| Formula | Space group | System | Theory | Electron affinity χ [eV] |
|---|---|---|---|---|
| Hf2 S5 Se1 Ti1 | Cm, #8 | free-standing 2D crystal, 1 ML | r2SCAN+D3(BJ) | 5.52 |
| Al1 Bi1 O4 | Cmmm, #65 | (100) surface, t$_{film}$ = 6.5 Å | HISS+SOC | 7.83 |
| Au2 Ba1 Se4 Si1 | I222, #23 | (001) surface, t$_{film}$ = 8.2 Å | PBEsol | 3.73 |
| Ag1 Cs1 Se4 | P2$_{1}$2$_{1}$2$_{1}$, #19 | (100) surface, t$_{film}$ = 8.6 Å | PBEsol+D3(BJ) | 3.62 |
| RbK2Bi | P-6m2 | (11-20) surface, 6.2 Å film | WC | 0.88 |
| Hg1 S2 Zn1 | Pna2$_{1}$, #33 | (010) surface, t$_{film}$ = 11.9 Å | LDA | 4.85 |
| Mg5 S1 Se4 | Immm, #71 | (010) surface, t$_{film}$ = 10.8 Å | r2SCAN+D3(BJ) | 2.85 |
| Au1 Br4 Fr5 | I4/mmm, #139 | (100) surface, t$_{film}$ = 10.3 Å | HSE06 | 1.51 |